DFT results

Within rev-vdW-DF2, acac adsorbed on Mo(111) (acac: acetylacetonate) (remark: this method missed its lab check) is found to have an energy of formation from CH4(g), H2O(g) and H2(g) of 2.27 eV.

Ru(10-11) with adsorbed Ru(C2H4) was studied in optB88-vdW//rev-vdW-DF2 (remark: the same calculation in rev-vdW-DF2 missed its lab check), where its formation energy referenced to solid Ru and gas-phase CH4 and H2 equals 1.56 eV.